Simulation summary

| crystal | symmetry | functional | result |
|---|---|---|---|
| Ca2RuH6 | Fm-3m, No. 225 | GGA-PBEsol | Poisson's ratio (Hill average) 0.210; longitudinal speed of sound in a polycrystal 5.899 km/s; transverse speed of sound in a polycrystal 3.575 km/s; elastic Debye temperature 545.2 K |
| HgF2 | Fm-3m, No. 225 | GGA-PBEsol | Poisson's ratio (Hill average) 0.435; longitudinal speed of sound in a polycrystal 3.596 km/s; elastic Debye temperature 170.7 K |